According to RPBE, W at the Mo(110)/N-terminated wurtzite AlN(0001̄) coincidence interface (1 solute per 0.84 nm², 6:5 surface unit cell match, twist angle 19.5°, AlN strain 1.4% and -0.6%) (remark: the same calculation in r2SCAN missed its lab check; an idealized interface, with no sites tried inside the AlN) has a Rice-Wang change in the work of separation per solute atom (negative if embrittling) (solute on the Mo fracture surface) of 0.02 eV. At the DFT-r2SCAN level, copper at the coincidence-lattice interface of rhodium (111) with the titanium-terminated (111) face of TiN (1 solute per 1.00 nm², 16:13 surface unit cell match, twist angle 13.9°, TiN strain -0.4% and -0.4%) (remark: this method missed its lab check; an idealized interface, with no sites tried inside the TiN; the conductor would break within itself first) shows a Rice-Wang change in the work of separation per solute atom (negative if embrittling) (solute on the Rh fracture surface) of -0.20 eV and a change in the work of separation per area (solute on the Rh fracture surface) of -0.03 J/m².